DFT results

Crystal	Symmetry	System	Theory	Remark	Work function [eV]
CoSb2O3Br2	-	Pb substituting for Sb in a sheet, 12.5% Pb	PBEsol	not the ground state; doubtful	5.18
IrRh4(10-11) surface	R-3m	6.9 Å film	HSE06	-	4.75
Y2Nb2C3	C2/m	(110) surface, 9.7 Å film	r2SCAN+D3(BJ)	-	2.37
Mo3NPt2(001) surface	P4_132	5.1 Å film	PBEsol	-	4.70
Mo2NbTi(110) surface	Fm-3m	8.9 Å film	MS-PBEl	-	4.39
Si4Ti3Zr2(010) surface	P2_1/c	10.2 Å film	TM	-	3.30
NPdTi2(11-20) surface	R-3m	5.9 Å film	r2SCAN+D3(BJ)	-	3.43
Al5Ni2(001) surface	C2/c	9.9 Å film	r2SCAN	-	4.48